First-principles data

| Crystal | Symmetry | Method | Result |
|---|---|---|---|
| CsAgSnCl6 | P312 | r2SCAN+rVV10 | E_f -1.4 eV atom⁻¹ |
| orthorhombic La3AlSe6 | Cmc2_1 | r2SCAN+rVV10 | bulk modulus divided by modulus of rigidity 2.48; longitudinal sound velocity 3.98 km s⁻¹; transverse sound velocity 2.04 km s⁻¹; mean acoustic wave velocity 2.28 km s⁻¹; Debye temperature θD 221 K; minimum phonon thermal conductivity 0.47 W m⁻¹ K⁻¹ |
| monoclinic K5SnAs3 | P2_1/c | r2SCAN+rVV10 | per-atom electron population of the occupied K(3p) states 6.0; occupied K 3p band center relative to the valence band maximum -14.48 eV; per-atom electron population of the occupied Sn(5s) states 1.3; occupied Sn 5s band center relative to the valence band maximum -7.29 eV; per-atom electron population of the occupied Sn(5p) states 2.4; per-atom electron population of the occupied As(4s) states 1.7 |
| trigonal LiAg(BF4)2 | P-3m1 | r²SCAN | V/N 12 A^3/atom |
| orthorhombic C3H7NNiO7 | P2_12_12_1 | r2SCAN+U+rVV10 | spacing between the uppermost valence band and the next one of like spin 0.00 eV |
| sylvanite AgAuTe4 | - | r2SCAN+rVV10 | ε2^inter(0.5 eV) 4.3; ε2^inter(0.75 eV) 13; ε2^inter(1 eV) 31; ε2^inter(1.25 eV) 38; ε2^inter(1.5 eV) 31; ε2^inter(2 eV) 25 |
| Ca6ThTe8 | Fm-3m | r2SCAN+rVV10 | VB1–VB2 splitting 0.00 eV |
| hexagonal Y(NH3)5(BH4)3 | P6_3 | HSE | computed band gap Eg 6.4 eV |